First-principles data

With GGA-PBEsol, we obtain for Ce3SnO8 in Pm-3m (remark: doubtful: the cell and its end members may not have kept one structure) a mixing energy relative to CeO2 and SnO2 in the Fm-3m structure of 88.93 meV/atom.